Task: estimate the LDA result for GeBi2Sb2Te7 (space group P3m1) (+3% biaxial strain in the (0001) plane).
Answer: energy relative to the unstrained cell 12.13 meV/atom and mean in-plane stress, positive in tension 2.127 GPa

Q: What does GGA-PBEsol give for ferroelectric LiNbO<sub>3</sub> (-3% (11-20) biaxial strain)?
A: The energy relative to the unstrained cell is 16.48 meV/atom and the mean in-plane stress, positive in tension is -8.347 GPa.

Q: What does GGA-PBEsol give for aluminum vanadium selenide (AlVSe<sub>4</sub>) (space group I-4, #82) (-1.2% (001) biaxial strain)?
A: The energy relative to the unstrained cell is 0.789 meV/atom and the mean in-plane stress, positive in tension is -0.348 GPa.

Q: What does PET-MAD-S 1.6 (machine-learned potential) give for Heusler LuCu<sub>2</sub>In (space group Fm-3m, #225) (sheared by +0.75% between the [110] and [001] axes)?
A: The energy relative to the unstrained cell is 0.169 meV/atom and the shear stress is 0.433 GPa.

Q: What does MACE-MPA-0 (machine-learned potential) give for intermetallic TaNbCo<sub>3</sub>Cu<sub>3</sub> (space group P-6m2, #187) (+2.4% (11-20) biaxial strain)?
A: The energy relative to the unstrained cell is 14.25 meV/atom and the mean in-plane stress, positive in tension is 7.369 GPa.

Q: What does PET-MAD-S 1.6 (machine-learned potential) give for BaNiS2 (space group P4/nmm) (-1% uniaxial strain along [001])?
A: The energy relative to the unstrained cell is 0.671 meV/atom and the uniaxial stress, positive in tension is -1.007 GPa.

Q: What does PET-MAD-S 1.6 (machine-learned potential) give for In<sub>4</sub>NPAs<sub>2</sub> (space group Cm, #8) (+1% (001) biaxial strain)?
A: The energy relative to the unstrained cell is 1.591 meV/atom and the mean in-plane stress, positive in tension is 1.036 GPa.

Task: estimate the SevenNet-0 (machine-learned potential) result for intermetallic RuAu<sub>4</sub> (space group R-3m, #166) (+0.75% (0001) biaxial strain).
Answer: energy relative to the unstrained cell 1.215 meV/atom and mean in-plane stress, positive in tension 1.457 GPa

Q: What does LDA give for cubic CsCdCl<sub>3</sub> (space group Pm-3m, #221) (+2% (001) biaxial strain)?
A: The energy relative to the unstrained cell is 4.612 meV/atom and the mean in-plane stress, positive in tension is 1.549 GPa.

Task: estimate the GGA-PBEsol result for Y<sub>2</sub>HfGeO<sub>7</sub> (space group Cm, #8) ([010] axis strained uniaxially by +0.8%).
Answer: energy relative to the unstrained cell 0.125 meV/atom and uniaxial stress, positive in tension 0.461 GPa

Q: What does PET-MAD-S 1.6 (machine-learned potential) give for tungsten molybdenum nitride (W<sub>2</sub>MoN<sub>3</sub>) (space group R3, #146) (-1.6% (0001) biaxial strain)?
A: The energy relative to the unstrained cell is 3.203 meV/atom and the mean in-plane stress, positive in tension is -2.710 GPa.

Task: estimate the GGA-PBEsol result for K<sub>2</sub>SbNbO<sub>6</sub> (space group Pmm2, #25) (-3% (100) biaxial strain).
Answer: energy relative to the unstrained cell 30.31 meV/atom and mean in-plane stress, positive in tension -14.23 GPa

Q: What does PET-OMat-S+D3(BJ) (machine-learned potential) give for magnesium zinc oxide (MgZnO<sub>2</sub>) (space group P4/mmm, #123) (+1.5% (001) biaxial strain)?
A: The energy relative to the unstrained cell is 3.606 meV/atom and the mean in-plane stress, positive in tension is 3.813 GPa.

Task: estimate the PET-OMat-S (machine-learned potential) result for magnesium zinc oxide (MgZn<sub>3</sub>O<sub>4</sub>) (space group Pmm2, #25) (-3% (001) biaxial strain).
Answer: energy relative to the unstrained cell 8.204 meV/atom and mean in-plane stress, positive in tension -3.667 GPa

Task: estimate the GGA-PBE result for SnSi<sub>6</sub>Ge<sub>7</sub> (space group C2, #5) (-0.5% (100) biaxial strain) (remark: doubtful: it includes the strain energy of another functional's geometry).
Answer: energy relative to the unstrained cell 3.067 meV/atom

Q: What does r²SCAN+D3(BJ) give for Ga<sub>2</sub>TeSe (space group R3m, #160) ((0001)-plane biaxial strain: -3.6%, cell clamped out of plane)?
A: The energy relative to the unstrained cell is 27.95 meV/atom and the mean in-plane stress, positive in tension is -4.810 GPa.

Q: What does GGA-PBEsol give for tin silicide (Sn<sub>3</sub>Si<sub>5</sub>) (space group Cmm2, #35) ([100] axis strained uniaxially by +1%)?
A: The energy relative to the unstrained cell is 0.721 meV/atom and the uniaxial stress, positive in tension is 1.009 GPa.

Task: estimate the EAM (force field) result for intermetallic FeCo<sub>2</sub>Pt (space group Cm, #8) ([001] axis strained uniaxially by -0.75%).
Answer: energy relative to the unstrained cell 0.479 meV/atom and uniaxial stress, positive in tension -1.694 GPa

Task: estimate the PET-MAD-S 1.6 (machine-learned potential) result for cubic spinel ZnGa<sub>2</sub>O<sub>4</sub> ([111] axis strained uniaxially by +3.6%).
Answer: energy relative to the unstrained cell 11.75 meV/atom and uniaxial stress, positive in tension 10.30 GPa

Task: estimate the PET-OMAD-S+D3(BJ) (machine-learned potential) result for cadmium zinc selenide (Cd<sub>3</sub>ZnSe<sub>4</sub>) (space group P3m1, #156) (sheared by +4.5% between the [11-20] and [1-100] axes).
Answer: energy relative to the unstrained cell 2.251 meV/atom and shear stress 0.622 GPa

Q: What does GGA-PBE give for hafnium molybdenum oxide (HfMoO<sub>5</sub>) (space group Pmn2<sub>1</sub>, #31) ([010] axis strained uniaxially by +1.2%)?
A: The energy relative to the unstrained cell is 1.477 meV/atom and the uniaxial stress, positive in tension is 2.975 GPa.

Q: What does EAM (force field) give for FePtNi2 (space group Pmmm) (+1.6% biaxial strain in the (001) plane)?
A: The energy relative to the unstrained cell is 5.587 meV/atom and the mean in-plane stress, positive in tension is 4.776 GPa.

Q: What does CHGNet 0.3.0 (machine-learned potential) give for SnSiS2Se2 (space group C2) (+4.5% biaxial strain in the (001) plane)?
A: The energy relative to the unstrained cell is 5.885 meV/atom and the mean in-plane stress, positive in tension is 0.760 GPa.

Task: estimate the PET-MAD-S 1.6 (machine-learned potential) result for NbNi9Al2 (space group P4/mmm) (-0.75% uniaxial strain along [100]).
Answer: energy relative to the unstrained cell 0.354 meV/atom and uniaxial stress, positive in tension -1.357 GPa